Task: estimate the DFT (PBEsol) result for Pt$_{3}$Ir (No. 123).
Answer: near-Fermi-level density of states (DOS, window half-width ≈ 0.2 eV) 1.619 states/eV per atom, isotropically averaged Drude plasma energy 7.274 eV, bare in-plane plasma frequency ω$_{p}$,ab 7.549 eV, bare c-axis plasma frequency ω$_{p}$,c 6.689 eV, ⟨ρλ⟩ (orientational average) 4.489 10⁻¹⁶ Ω m² and in-plane ρ$_{0}$ × λ (⊥ c) 4.184 10⁻¹⁶ Ω m²

Task: estimate the evGW@r²SCAN result for GeSnS$_{3}$Se (No. 6).
Answer: calculated minimum direct energy gap 1.725 eV